Simulation summary

According to DFT (PBEsol), KLiTa2O6 (R3) has an electron band mass of 0.92 m_e.
At the PET-OMat-S (machine-learned potential) level, monoclinic MoSi6TaV (P2) (-1.2% (001) biaxial strain) shows an E_strain of 5.520 meV per atom and a mean biaxial stress (tension positive) of -5.456 GPa.
At the rSCAN level, trigonal ordered Cd0.5Zn0.5Se (P3m1) (remark: doubtful: it includes the strain energy of another functional's geometry) shows a formation energy from the elements of -0.77 eV per atom.
According to RPBE, tetragonal LaNaO6Zr2 (I-42m) (using the NaLaRu2O6 cell parameters) has a theoretical Eg^dir of 3.886 eV.